Calculated properties

We ran the study of doping limits (r2SCAN, against HSE06's band edges) on Ca3 F2 O12 Ta4 (R-3m, No. 166) and found that its n-type Fermi-level limit below E_C is 0.60 eV and its lowest Fermi level attainable by p-type doping, referenced to the VBM is 2.40 eV.
When hydrogen at an interstitial site (H_i) in Bi1 Sb4 Sc5 (P6_3/mmc, No. 194) is calculated with r2SCAN+rVV10, the E_bind (single H interstitial) is -0.63 eV, the change in cell volume induced by one extra hydrogen atom is 2.5 Å^3 and the M_tot(host cell + one H atom) − M_tot(host cell) is 0.00 μB.